Calculated properties

r2SCAN with semicore states run on low-density a-InGaZnO4 model with ρ = 4.75 g·cm⁻³, Zn atom (bonded to 4 O at 1.89 to 2.10 Å), no defects, quench #8 (remark: such values missed their lab check; a learned potential made the glass) finished: ⁶⁷Zn quadrupolar coupling constant C_Q = -21.8 MHz
LAK on r2SCAN geometries run on In-Ga-Zn oxide (amorphous, 4:1:1 metal atomic ratio), Zn atom (bonded to 4 O; 3.74 Å from the defect) at an O vacancy (charge +2; the missing O was bonded to 1 In, 1 Ga and 2 Zn; nearest metals In at 2.3 Å, Zn at 2.4 Å, Zn at 2.5 Å, Ga at 3.1 Å and Zn at 3.2 Å) (remark: such values missed their lab check; a learned potential made the glass; includes a lasting rearrangement of the glass) finished: ⁶⁷Zn quadrupolar coupling constant C_Q = 29.7 MHz